Simulation summary

Formula; Symmetry; Case; Method; Remark; Static permittivity; experimental value
F4O2Rb2W; C2/m; on the lattice of K2WO2F4; PBEsol; -; 9; -
Al2GaN4Y; Pmm2; -; PBEsol; -; 11; -
AuCs2H6In; Cm; -; r²SCAN; -; 7; -
CsF5Pb2; I4/mmm; +1.6% uniaxial strain along [100]; PBEsol; -; 21; -
Ag2I4S; I4/m; -; r²SCAN; -; 18; -
spinel magnesium orthogermanate; -; -; r2SCAN+D3(BJ)-ATM; -; 8; -
ordered Ba0.5Ca0.5Se; P6_3/mmc; -; N12; -; 13; -
ordered Cd0.2Mg0.8S0.4Se0.6; R3m; -; r²SCAN; -; 7; -
wurtzite gallium monophosphide; P6_3mc; at 2 GPa; PBEsol; -; 12; GaP (zincblende, F-43m) at ambient pressure: static permittivity 11.1 (300 K)
Rb2AgBi; Cmcm; -; PBEsol; doubtful; 13; -
Hf3Ge3N8; R-3m; -; PBEsol; -; 26; -
CsLiS2Zn; I-4m2; -; r2SCAN+D3(BJ); -; 9; -